DFT results

[CCSD(T) with measured sublimation enthalpies] reaction 1/2 [RhCl(PF3)2]2(g) + 1/2 HCOOH(g) → Rh(s) + 2 PF3(g) + 1/2 CO2(g) + HCl(g): reaction enthalpy at 298 K = 0.86 eV
[r2SCAN with half a core hole] amorphous indium gallium oxide with an atomic In:Ga ratio of 1:1, O atom (of a hydroxyl; neighbours In at 2.07 Å (which has 4 O), In at 2.18 Å (5 O); H at 0.981 Å; 0.98 Å from the defect) at interstitial H (charge +1; as a hydroxyl; nearest metals In at 2.6 Å, In at 2.7 Å, Ga at 2.8 Å, In at 2.8 Å and Ga at 2.9 Å) (remark: such values missed their lab check; a learned potential made the glass): O K-edge XAS onset shift vs. the same atom in the defect-free structure = 2.58 eV, centre-of-gravity shift of the O K-edge absorption spectrum with respect to the same atom in the defect-free cell = 1.77 eV
[PBEsol + Boltzmann transport with a constant mean free path] C14 ScRu₂, structure optimized with r2SCAN (remark: not checked against measurements): transverse ordinary magnetoresistance Δρ/ρ_0 (three-axis mean, B × mean free path = 100 T·nm) = 2.0 %, transverse ordinary magnetoresistance Δρ/ρ_0 (three-axis mean, B × mean free path = 1000 T·nm) = 51 %, orbital Δρ/ρ (B ∥ I, three-axis average, Bℓ = 100 T nm) = 0.91 %, orbital Δρ/ρ (B ∥ I, three-axis average, Bℓ = 1000 T nm) = 17 %
[B3LYP-D4/C-PCM with no outer waters] [ZrF₃(OH)₂(H₂O)]⁻(aq), singlet with an octahedral ligand arrangement: highest vibrational wavenumber in the harmonic approximation = 3846 cm⁻¹
[r2SCAN with spin–orbit coupling + Boltzmann transport with a constant mean free path] B2 MgTl in Pm3̄m, structure optimized with r2SCAN (remark: the same calculation in r2SCAN missed its lab check): ordinary low-field Hall coefficient R_H at 295 K (negative for electrons) = -0.622 ×10⁻¹⁰ m³/C
[optB88-vdW//rev-vdW-DF2] CH₃CH(CH₃)CH₂C(CH₃)CH₃ adsorbate on Ru(101̄5) (remark: the same calculation in rev-vdW-DF2 missed its lab check): formation energy with CH₄(g) and H₂(g) as reference states = 3.16 eV
[ωB97M(2)//PBE0-D3(BJ)] gas-phase reaction SnCl3(O2CH) → SnCl3 + O2CH (remark: not checked against measurements): bond strength as the dissociation enthalpy at T = 298 K = 362.4 kJ/mol
[r2SCAN] NiSi in Pnma, MnP-type phase, lattice parameters b < a < c, strained equibiaxially in tension parallel to (001), stress-free along the normal: strain along the plane normal under 0.8% biaxial strain = -0.7 %, strain along the plane normal under 2% biaxial strain = -1.9 %, strain along the plane normal under 4% biaxial strain = -4.0 %, strain along the plane normal under 6% biaxial strain = -6.6 %, strain along the plane normal under 8% biaxial strain = -9.4 %, strain along the plane normal under 9% biaxial strain = -10.6 %
[HSE06] tetragonal (P42/nmc) HfO2 with La on 12.5% of the cation sites and compensating vacancies on 3.12% of the O sites, with the dopants clustered on neighbouring sites, stress-free, Hf28La4O62 cell (remark: not checked against measurements; the tetragonal cell is distorted, and is tetragonal only on average): average high-frequency dielectric constant ε_∞ = 4.35
[scalar-relativistic CCSD(T)] pair of neutral C and Cu atoms in vacuum, zero of energy at infinitely separated atoms, lowest electronic state obtained (remark: not checked against measurements): potential energy of interaction with the atoms 1.5 Å apart = -1.122 eV
[rev-vdW-DF2//r2SCAN+rVV10] CoCl₂(101̄4) with an extra CoCl₂ formula unit, reaction Co* + 2 Cl* + 2 CH4(g) → Co(CH3)2(g) + 2 HCl(g) at the added Co atom (originally bonded to 4 Cl), 1.49 nm² surface cell (remark: r2SCAN+rVV10 missed its lab check on which materials etch; its electronic state is in doubt): overall reaction energy per atom removed = 5.11 eV
[RPBE ΔSCF on r2SCAN+rVV10 geometries] uncovered, distorted (100) face of TaN in its cubic phase, surface Ta atom (bonded to 5 N, and to O of the adsorbate; 0.6 Å below the adsorbate-free surface's top heavy atom) beside reacted acetic acid (split into C2H3O (on Ta) and OH (on Ta)), coverage 0.65 × 10¹⁴ cm⁻² (remark: its lab check passed, but had no case like this; the thin slab distorts; the surface is metastable, as it has a lower form; the slab is probably too thin, so it may be 0.4 eV off; other products may be lower): Ta 4f7/2 binding energy shift relative to the substrate peak = -0.17 eV
[r2SCAN+rVV10] silicon (001)-2x1 passivated with chlorine except at the sites involved, reaction NH3(g) → NH2* + H* (dissociative adsorption) at the two atoms of one dimer (bare Si and bare Si), 2.36 nm² supercell: ZPE correction to the activation energy relative to the adsorbed state = -0.21 eV, zero-point energy correction to the transition-state energy relative to the separated reactants = -0.06 eV, ZPE correction to the pre-reaction adsorption energy = 0.15 eV, zero-point correction to the reaction energy (from the separated reactants to the product) = -0.01 eV
[PBEsol] perovskite LaLuO3, (001) film at +3% biaxial strain, space group P21/m (remark: not checked against measurements; 4f levels left out): theoretical electronic band gap = 4.47 eV
[harmonic transition-state theory on r2SCAN+rVV10//rev-vdW-DF2] the reaction CH3CHCH2* → CH3CHCH* + H* on Si-terminated MnP-type RhSi(011) (axes b < a < c) (remark: the same calculation in rev-vdW-DF2 missed its lab check on barriers): decadic logarithm of the forward rate coefficient in s⁻¹ at 200 °C = 5.2, decadic logarithm of the forward rate coefficient in s⁻¹ at 300 °C = 6.6, decadic logarithm of the forward rate coefficient in s⁻¹ at 400 °C = 7.6, lg(k_rev/s⁻¹) at 300 °C, site-normalised, unit coverages = 6.0, log₁₀ of the surface reaction probability per collision from the gas phase at 300 °C = -2.1
[HSE06 ΔSCF on r2SCAN geometries] amorphous InGaZnO₄ (a-InGaZnO₄), In atom (with a share of the trapped electrons; neighbours O at 2.10, 2.14 and 2.15 Å; nearest metal In at 2.87 Å; 3.4 Å from the defect) at interstitial H (charge -1; as a hydroxyl; nearest metals Ga at 2.4 Å, Ga at 2.4 Å, Zn at 2.6 Å, Zn at 3.1 Å and Zn at 3.1 Å) (remark: not checked against measurements; a learned potential made the glass; metals trap two of the electrons, and in HSE06 such forms are almost never as stable as charge +1; includes a lasting rearrangement of the glass; without the cell's charged background, about 0.2 eV higher per unit of positive charge): indium 3d core-level binding energy minus its mean value in the film without defects = -0.45 eV